Q: What does hybrid DFT (HSE06) give for SrAg4Sn (space group F-43m, cubic) (remark: doubtful: it includes the strain energy of another functional's geometry)?
A: The enthalpy of formation is -0.23 eV/atom.

Q: What does DFT (PBEsol) give for CaHfPb2O6 (space group P4mm, tetragonal)?
A: The enthalpy of formation is -2.10 eV/atom.